Zn₂MgO₃ [#8], uniaxial strain ε = +0.8% along [100] | PBE | elastic strain energy: 0.250 meV/atom | tension-positive uniaxial stress: 0.930 GPa